Simulation summary

We ran PBEsol on HSE06 geometries on the La-Cu pair (La_Hf–Cuᵢ) in m-HfO₂ (charge +1, spin 1/2, about C1 symmetry, nucleus: La with 7 O at 2.23 to 2.46 Å, part of the defect, 3.07 Å from the atom with the most spin) and found that its spin-up minus spin-down electron count in the atom's Voronoi cell is -0.001 electrons.
We ran r²SCAN+rVV10 on the removal of one surface atom as H2O(g) on restructured amorphous InGaZnO₄ surface bearing OH groups following uptake of 6.9 HCl per nm² (surface area of 1.16 nm² per cell) (remark: not checked against measurements; a rebuilt layer, which a real surface needn't reach; an upper bound; one patch of a glass that a learned potential made) and found that its lowest-energy removal cost among the sites examined, any ligands taken off the surface is 0.84 eV.
When antipolar orthorhombic (Pbca) ZrO2 with Ge on 6.25% of the cation sites and Ti on 6.25% of the cation sites (stress-free, one quasi-random Zr28Ge2Ti2O64 cell) is calculated with DFT (PBEsol) (remark: not checked against measurements; the polar phase is strongly distorted), the energy above the polar orthorhombic phase (Pca2_1) is 22.2 meV per formula unit.
When an O atom (bonded to 2 Ga and 1 Zn; 3.89 Å from the defect) at an O vacancy holding one H (charge +1; as H on metal; the missing O was bonded to 2 In, 1 Ga and 1 Zn; nearest metals Zn at 2.0 Å, In at 2.2 Å, In at 2.3 Å, Ga at 2.5 Å and In at 3.3 Å) in a-InGaZnO (In:Ga:Zn = 1:2:1) is calculated with HSE06 on r²SCAN geometries (remark: such values missed their lab check; a learned potential made the glass), the ¹⁷O quadrupolar coupling constant C_Q is 5.19 MHz.
We ran DFT (r2SCAN) on an O atom (bonded to 4 In; 3.63 Å from the defect) at an O vacancy holding two H (charge +2; as one H on metal and a hydroxyl; the missing O was bonded to 3 In; nearest metals In at 2.0 Å, In at 2.3 Å, In at 2.7 Å, Zn at 2.8 Å and In at 3.5 Å) in amorphous In-Zn oxide (In:Zn = 5:1) (remark: such values missed their lab check; a learned potential made the glass) and found that its ¹⁷O quadrupolar coupling constant C_Q is 2.47 MHz and its quadrupolar asymmetry is 0.67.
When one monolayer of SnGeS₂ in the SnS structure type, oriented with Ge,S above and Sn,S below (high-symmetry nonpolar form, at the FE lattice parameters) is calculated with HSE06 on r²SCAN+rVV10 geometries (remark: not checked against measurements), the energy measured from that of the polar phase is 475.30 meV per 4-atom cell.
We ran DFT (r2SCAN) on Ru [Fm3̄m] (stretched equally in all directions within (111), thickness unconstrained) (remark: run without spin, though a magnetic state lies lower at the highest stress; past the first instability in r2SCAN) and found that its ε⊥ at biaxial strain ε∥ = 4% is -1.8 %, its ε⊥ at biaxial strain ε∥ = 6% is -2.7 %, its ε⊥ at biaxial strain ε∥ = 8% is -3.6 %, its ε⊥ at biaxial strain ε∥ = 10% is -4.7 %, its ε⊥ at biaxial strain ε∥ = 12% is -5.8 % and its ε⊥ at biaxial strain ε∥ = 14% is -7.2 %.
When W-doped anatase TiO₂ (I41/amd) with 6.25% of the Ti sites substituted (1.8×10²¹ cm⁻³) (without spin-orbit coupling, periodic arrangement of neutral dopant atoms, undoped bulk r2SCAN cell dimensions) is calculated with TASK on r²SCAN geometries (remark: the same calculation in HSE06 missed its lab check), the m*_opt (undoped host, rigid bands, same electron concentration) is 1.46 m₀ and the bare plasma energy for the same number of electrons in the rigid bands of the undoped host is 1.86 eV.
When a perovskite cell of 8 BaTiO₃ units with co-substitution of 6 Ba by Y and 6 Ti by Al (one quasi-random supercell, relaxed to zero stress, SG Cc) is calculated with DFT (PBEsol) (remark: not checked against measurements), the frequency of the hardest optical Γ mode in the 40-atom cell with no LO-TO correction is 783 1/cm.
We ran r²SCAN+rVV10 on Pt/Hf(0001) (single adatom, B step, triangular microfacet) (remark: this method missed its lab check on metal adatoms; the slab's magnetism may be an artefact) and found that its ΔE_ads at the bottom of the step, from the free atom (negative for exothermic adsorption) is -8.297 eV.
We ran transition-state theory on r²SCAN+rVV10 on a single Al atom adsorbed on Mo(211) (remark: this method missed its lab check on barriers; the slab's magnetism may be an artefact) and found that its per-path rate constant for hopping in the direction with the second-lowest barrier at 25 °C is 1.5e-19 s⁻¹, its per-path rate constant for hopping in the direction with the second-lowest barrier at 100 °C is 3.6e-13 s⁻¹, its per-path rate constant for hopping in the direction with the second-lowest barrier at 250 °C is 6.8e-06 s⁻¹ and its per-path rate constant for hopping in the direction with the second-lowest barrier at 400 °C is 0.074 s⁻¹.
We ran LDA + Kubo-Greenwood on PBEsol geometries on a-Ta₄₅Si₃₀C₂₅ (simulated melt quench, clamped nuclei) (remark: the same calculation in r2SCAN missed its lab check on glasses; some light atoms bonded to each other; a learned potential made the glass) and found that its zero-temperature resistivity is 185 micro-ohm cm.
When Al on Ga's site next to interstitial N in wurtzite GaN [P63mc] (in its lowest form at each charge) is calculated with hybrid DFT (HSE06) (remark: not checked against measurements), the thermodynamic transition level ε(0/-1) relative to the valence band maximum at a hydrostatic volumetric strain of -1.5% is 2.407 eV, the thermodynamic transition level ε(0/-1) relative to the valence band maximum at a hydrostatic volumetric strain of +1.5% is 2.390 eV, the CTL (0/-1) referenced to the valence band edge, -2% in-plane biaxial strain on (001) is 2.498 eV, the Fermi level above EV at which the stable charge state changes between 0 and -1, for the lowest-energy defect orientation at -1% strain under uniaxial stress along [100] is 2.382 eV and the Fermi level above EV at which the stable charge state changes between 0 and -1, for the lowest-energy defect orientation at +1% strain under uniaxial stress along [100] is 2.347 eV.
When the reaction O-H* + O-Zr(NMe2)3* → (O)2Zr(NMe2)2* + HNMe2 (later ligand exchange; following O-H* + Zr(NMe2)4 → O-Zr(NMe2)3* + HNMe2; the grafted Zr is bonded to one O and one OH of the surface) on α-cristobalite SiO2(101) with 4.9 single silanols per nm² (1.63 nm² cell) is calculated with HSE06-D3(BJ)//r²SCAN+rVV10 with a ωB97M-V cluster correction (remark: not checked against measurements; the starting surface has a lower form), the ΔE_rxn (to separated products) is -0.26 eV, the surface reaction energy before desorption of the gaseous product is -1.13 eV and the gaseous product desorption energy is 0.88 eV.
We ran rev-vdW-DF2 on the reaction HCOOH* → HCOO* + H* on Rh(111) precovered with 1.3 hfac per nm² (1.57 nm² cell, hfac: hexafluoroacetylacetonate) (remark: this method missed its lab check on clean surfaces' barriers; any barrier to entering the layer is left out) and found that its transition-state energy relative to the gas-phase reactant is -0.42 eV.
We ran DFT (r2SCAN) on an O atom (bonded to 1 In, 1 Ga and 1 Zn; 2.84 Å from the defect) at an O vacancy with one H 3.4 Å away (charge -1; as H on metal; the missing O was bonded to 2 In, 1 Ga and 1 Zn; the metals nearest to the vacant site are In at 1.5 Å, In at 1.8 Å, In at 2.6 Å, In at 2.8 Å and Ga at 3.4 Å) in amorphous In-Ga-Zn oxide (In:Ga:Zn = 2:3:1) (remark: not checked against measurements; a learned potential made the glass; metals trap two of the electrons, and in HSE06 such forms are almost never as stable as charge +1; without the cell's charged background, about 0.2 eV higher per unit of positive charge; with the core hole its sign may differ) and found that its initial-state ΔBE(O 1s) vs. the O mean in the defect-free film is -0.05 eV and its initial-state chemical shift of the O 1s XPS binding energy from the same atom's defect-free value is -0.07 eV.
We ran HISS on an As dangling bond (backed by two Ga and one Al) with S in place of the As near the interface of Al2O3 on As-terminated GaAs(001) (within GaAs at 1.0 Å from interface 2, formed by Al₂O₃ and the lower GaAs(001) surface terminated by arsenic) (remark: one site in one model; shallow levels aren't counted; the carrier is trapped on other atoms nearby) and found that its thermodynamically stable charge state for EF at the GaAs valence band maximum is 2 e and its stable defect charge state at EF = EC of GaAs is 0.00 e.
We ran PBEsol + Landauer transport on B at the Σ9 (114)[1-10] symmetric tilt grain boundary in fcc Ir (interstitial, 0.8 solute atoms per nm²) (remark: the same calculation in r2SCAN missed its lab check on pure metals' clean boundaries; a lower structure may exist; may not be converged) and found that its solute contribution to the specific grain boundary resistance is -0.018 fΩ m², its RA is 0.525 fΩ m², its mean electron reflection probability is 52.0 % and its Landauer conductance divided by cross-sectional area is 0.9898 ×10¹⁵ S/m².
We ran optB88-vdW on rev-vdW-DF2 geometries on an ordered monolayer of the thiol C12H26S (R-SH → RS* + ½ H2, R = dodecyl) on bare Co(0001) surface (Γ = 5.44 molecules nm⁻², 2/cell) (remark: not checked against measurements; uncertain by about 0.2 μB) and found that its m_spin(coated FM slab) − m_spin(uncoated FM slab) is -0.4 μB per molecule.
When an intermediate in the insertion reaction HfI₄ + GeH₂ → Hf(GeH₂I)I₃ in the gas phase (singlet, not on the pathway, new bonds present alongside those to be cleaved) is calculated with ωB97X-D3(BJ), the d(Hf–I) for the bond broken by the reaction is 2.88 angstrom, the Mayer bond order of the Hf–I bond broken in the reaction is 0.59, the d(Hf–Ge) for the bond formed by the reaction is 2.90 angstrom, the Mayer bond order (MBO) of the Hf–Ge bond created during the reaction is 0.43, the d(Ge–I) for the bond formed by the reaction is 2.66 angstrom and the Mayer bond order (MBO) of the Ge–I bond created during the reaction is 0.76.
When substitutional Hf on the Si site at a perfect 60° dislocation in Si [Fd3̄m] (Burgers vector 1/2⟨110⟩, line along ⟨110⟩, glide plane (111), core structure: glide set, with a 5/7 ring and its core atoms paired along the line, one defect per 15.4 Å of line) is calculated with DFT (r2SCAN), the shortest interatomic distance from Hf in the bulk crystal (charge state 0) is 2.58 angstrom, the Löwdin charge of Hf in the bulk, charge state 0 is 0.87 e and the bulk defect relaxation volume (q = 0) is 14.7 Å³.
When a Ga atom (bonded to 4 O; 3.76 Å from the defect) at an O vacancy holding one H (charge -1; as H on metal; the missing O was bonded to 2 Ga and 1 Zn; nearest metals Ga at 1.4 Å, Zn at 1.8 Å, Ga at 2.2 Å, Ga at 3.1 Å and Ga at 3.2 Å) in non-crystalline Ga-Zn oxide of metal composition Ga:Zn = 2:1 is calculated with LAK on r²SCAN geometries (remark: such values missed their lab check; a learned potential made the glass; metals trap two of the electrons), the ⁷¹Ga QCC (C_Q) is -24.3 MHz.
When the entrance-channel complex of the gas-phase AlCl₃ + PH₃ → Al(PH₂)Cl₂ + HCl protolysis (2S+1 = 1) is calculated with ωB97X-D3(BJ), the entropy difference ΔS vs. free reactants (298 K, 1 bar) is -138.1 J/(mol K) and the q_Hirshfeld (first reactant fragment) is -0.35 e.
When layered hexagonal (held flat) AlN with Sr on 8.33% of the cation sites and Ge on 8.33% of the cation sites (stress-free, one quasi-random Al40Sr4Ge4N48 cell) is calculated with DFT (LDA) (remark: not checked against measurements), the cell length a is 3.360 angstrom and the c-axis lattice constant is 4.243 angstrom.
When the aqueous cleavage of the Ge-Ge bond of Ge(GeH3)3-GeH3 (a cluster model of germanium) by water (helped by NH3) (3 further explicit waters, etchant at 1 mol/L, direct path with no adduct) is calculated with PBE0-D3(BJ)/SMD//B3LYP-D4 (remark: this method missed its lab check), the G(reactant complex) − G(separated reactants) at 25 °C is 22.8 kJ/mol, the relative Gibbs energy of transition state 1 with respect to the separated reactants, Ge-O bond forming, Ge-Ge bond breaking and 2 H transfers, at 25 °C is 132.0 kJ/mol, the Gibbs energy with respect to the infinitely separated reactants of the intermediate with the bond cleaved and a new group attached to the centre at 25 °C is 126.7 kJ/mol, the Gibbs energy ΔG of transition state 2 (transfer of hydrogen) relative to the infinitely separated reactants at 25 °C is 140.7 kJ/mol and the G_rel of the product complex (25 °C, reference: infinitely separated reactants) is 65.0 kJ/mol.
When an In atom (bonded to 6 O; 2.96 Å from the defect) at interstitial H (charge -1; as a hydroxyl; nearest metals In at 2.5 Å, In at 2.5 Å, In at 2.8 Å, In at 3.0 Å and In at 3.3 Å) in non-crystalline In-Ga oxide of metal composition In:Ga = 3:1 is calculated with DFT (r2SCAN) (remark: not checked against measurements; a learned potential made the glass; it may ionize in a larger cell; metals trap two of the electrons, and in HSE06 such forms are almost never as stable as charge +1; includes a lasting rearrangement of the glass; without the cell's charged background, about 0.2 eV higher per unit of positive charge; with the core hole its sign may differ), the initial-state ΔBE(In 1s) vs. the In mean in the defect-free film is -0.04 eV and the initial-state chemical shift of the In 1s XPS binding energy from the same atom's defect-free value is 0.02 eV.
When substitutional Ir on the N site (Ir_N) in V₂N (vanadium nitride) [P3̄1m] (most stable of the symmetry-inequivalent sites) is calculated with DFT (r2SCAN), the Ir Bader charge is -1.95 e, the Ir site moment, m(Ir) is 0 Bohr magnetons, the relaxation volume is 15.2 Å³ and the shortest Ir-V interatomic distance is 2.21 angstrom.
When the band of the O-H stretch of OH bonded to Hf and two Zr (one mode per cell) at the reacting site after the step O-H* + O-HfCl3* → (O)2HfCl2* + HCl (earlier: HfCl4 binds at O-H and loses Cl as HCl) on hydroxylated monoclinic ZrO₂(1̄11) slab carrying 4.5 bridging OH groups per square nanometer (in-plane cell area of 1.3 nm²) is calculated with DFT (PBEsol) (remark: not checked against measurements; the product may have lower forms), the infrared intensity I⊥ (per cell, field perpendicular to the surface plane) is 7.3 km/mol.
We ran HSE06 on r²SCAN geometries on a Ga atom (bonded to 4 O; 3.60 Å from the defect) at an O vacancy holding one H (charge -1; as H on metal; the missing O was bonded to 2 Ga and 1 Zn; nearest metals Ga at 1.3 Å, Ga at 1.7 Å, Zn at 2.1 Å, Ga at 3.0 Å and Ga at 3.5 Å) in a-InGaZnO (In:Ga:Zn = 1:4:1) (remark: such values missed their lab check; a learned potential made the glass; metals trap two of the electrons, and in HSE06 such forms are almost never as stable as charge +1) and found that its ⁷¹Ga QCC (C_Q) is 20.8 MHz.
When an O vacancy in the near-interface region of the SiO₂/4H-SiC stack with polar interfaces, model 3 (d = 3.8 Å into a-SiO₂ from interface 1, 4H-SiC(0001) Si face / a-SiO₂, 2 Si nearest neighbors) is calculated with hybrid DFT (HSE06) (remark: one site in one model; a metastable level; includes a wider rearrangement of the stack; the carrier is trapped on other atoms nearby; its rebonding leaves an atom further out short of a bond; not converged with the cell's size; this method missed its lab check), the ΔQ (+2/+1) is 2.7 amu^½ Å.
We ran hybrid DFT (HSE06) on O on the N site of a two-Si-coordinated N dangling bond near the Si₂N₂O/Si(001) interface (distance from interface 1 into the amorphous Si₂N₂O: 0.4 Å) (remark: one site in one model) and found that its spin-only total magnetic moment of the supercell, charge state 0 is 0.00 Bohr magnetons, its d_min of the O atom (bond to Si, q = 0) is 1.656 angstrom and its IAO atomic charge of O for the defect in charge state 0 is -0.90 e.
When acid hydrolysis of the Si–N bond in the silicon nitride cluster model Si(OH)₃-NHSiH₃ by H₃O⁺ in aqueous solution (associative pathway, 6 additional explicit waters, etchant concentration 1 mol/L) is calculated with ωB97M-V/C-PCM//B3LYP-D4 (remark: this method missed its lab check; ωB97M-V's Si-N barriers are far below those from measured etch rates), the ΔG‡ at 25 °C (maximum rise in G from the reactants or any prior minimum) is 33.6 kJ/mol and the decadic logarithm of the Eyring–Polanyi rate per bond in s⁻¹ at 25 °C with etchant at 1 mol dm⁻³ is 6.9.